With optPBE-vdW, we obtain for a neutral Nb-site vacancy (V(Nb)) in Nb2CuSn in P4/mmm (32-atom cell) an average DOS within approximately ±0.4 eV of the Fermi level of 0.576 states/eV per atom.

With rVV10, we obtain for a sheet of Zr3TiSe8 in R-3m (1 layer) (remark: doubtful: the gap is so narrow that the bands may be crossed or inverted) a computed band gap of 0.14 eV.